Simulation summary

crystal, symmetry, case, method, result
In2AlGaSb4 (indium aluminum gallium antimonide), R3m, "(1,1) superlattice", PET-OMat-S (machine-learned potential), arithmetic mean of the Voigt and Reuss shear moduli 21.27 GPa; modulus of elasticity (Hill average) 54.49 GPa; second-order elastic constant C11 74.34 GPa; second-order elastic constant C12 28.09 GPa; second-order elastic constant C13 22.20 GPa; second-order elastic constant C33 79.06 GPa
ferrous bromide (FeBr2), -, nanosheet, rev-vdW-DF2, unit-cell parameter a 3.670 Å; average nearest-neighbor distance ⟨dNN⟩ 2.602 Å; vertical distance between the top and bottom atoms 3.021 Å
SrBaHfSnO6, P4/mmm, 2 + 2 superlattice, LDA, atomic volume 13.5 Å³/atom
Pt2NiPdSi2 (platinum nickel palladium silicide), P-4m2, "(2,2) superlattice", WC, atomic volume 14.6 Å³/atom